Simulation summary

* zinc-blende ZnS (space group F-43m), Br substituting for S, 6.25% Br: PBEsol lattice constant a 5.411 Å, mean distance from the doped site to its 4 nearest neighbours 2.630 Å, change in volume per atom 3.156 %
* α-quartz SiO2 (space group P3221), (10-10) surface, 11.4 Å film: revPBE+D3(BJ) ionization potential 7.23 eV [experiment: SiO2 (amorphous): ionisation energy = 9.4 eV]